At the HSE12s level, a neutral vacant Pt site in cubic AuPtCa$_2$ (Fm-3m) (32 atoms per supercell) shows a density of states within about 0.4 eV of the Fermi energy of 0.409 states/eV per atom.